Simulation summary

Fe2CuAl3 (space group P4/mmm), (110) surface, 6.1 Å film by hybrid DFT (HSE06) → calculated band gap 0.00 eV
CmPd3, thin film exposing the (111) face, about 7 Å thick, with Pb for the outermost Cm by DFT-PBEsol → mean nearest-neighbour (NN) spacing 2.822 Å, thickness d from the bottommost to the topmost atom 4.687 Å, nearest-neighbor distance between a substituted site and the rest of the film 2.877 Å
tetragonal FeKFCl2 (space group P4/mmm) by MS0 → largest local spin magnetic moment μ_spin 3.603 μ_B
hexagonal GaSe (space group P-6m2), Ir_Se (site 2 of 2), 25% Ir by DFT (r2SCAN) (remark: doubtful: the moment doesn't fit the electron count, so bands are partly filled on this k-mesh) → calculated highest occupied to lowest unoccupied eigenvalue gap 0.000 eV
orthorhombic Zn3Pt2Pd2Mn (space group Pmmm) by hybrid DFT (HSE06) → bulk elastic modulus 159 GPa
orthorhombic SnZrSSe3 (space group Pmn2_1), nanosheet, 2 layers by r²SCAN+D3(BJ) (remark: doubtful) → EA 6.09 eV
(1 1 1)-oriented cubic OsCs2Cl6 surface (space group Fm-3m), 11.7 Å film by DFT (r2SCAN) → net magnetization 0.22 μB per atom
HfAg2Cl6, Zn_Ag in a sheet, 1 in 8 by BEEF-vdW → EA 4.56 eV
(1 0 0)-oriented tetragonal MgRb2Cl2I2 surface (space group I4/mmm), 7.6 Å film by hybrid DFT (HSE06) → EA 1.88 eV
tetragonal NiCo5NbTa (space group P4/mmm) by PBEsol+DMFT → largest lasting magnetic moment of any d shell in the paramagnetic regime 0.234 μ_B, highest instantaneous on-site magnetic moment of the d electrons 1.727 μ_B
(1 0 0)-oriented tetragonal AgAu4Pd4 surface (space group I4/mmm), 4.2 Å film by hybrid DFT (HSE06) (remark: doubtful: it includes the strain energy of another functional's geometry) → surface energy per unit area 1.35 J/m^2
monoclinic Al3In2Sc2N7 (space group Cm) by DFT (r2SCAN) → electron effective mass m* 0.88 m0
Ga5AlP4Sb2 (space group Pmm2), Si substituting for Sb, 1 in 8 by DFT (r2SCAN) → ΔE_sub 0.71 eV
hexagonal NiMn3 (space group P6_3/mmc) by DFT-PBEsol → near-Fermi-level density of states (DOS, window half-width ≈ 0.2 eV) 0.647 states/eV per atom
LaYGa2O6 (space group R32) by rSCAN → enthalpy of formation -2.95 eV/atom
Nb2Sn3S6Se4 (space group Cm), sheet, 1 layer by TASK → EA 5.34 eV